crystal, case, functional, remark, average Bader charge of the cations in cation plane 1 [e], average Bader charge of the cations in cation plane 2 [e], average Bader charge of the cations in cation plane 3 [e], average Bader charge of the cations in cation plane 4 [e], average Bader charge of the cations in cation plane 5 [e], average Bader charge of the cations in cation plane 6 [e]
a shorted capacitor of polar (Pca21) Hf0.5Zr0.5O2 (111) between Pt(111) electrodes, "6 cation planes thick, ordered alloy, fcc Pt strained to fit the film, abrupt single-domain model, polarization counted from cubic fluorite, polarized from bottom to top, with one O vacancy just above cation plane 4 from the bottom (by its place in the cubic fluorite), on a site that is fourfold in the bulk, one per 45 Å², neutral cell, planes counted from the interface that the polarization points away from", r²SCAN+rVV10, not checked against measurements; an electrode reconstructed, 2.62, 2.67, 2.67, 2.64, 2.65, 2.54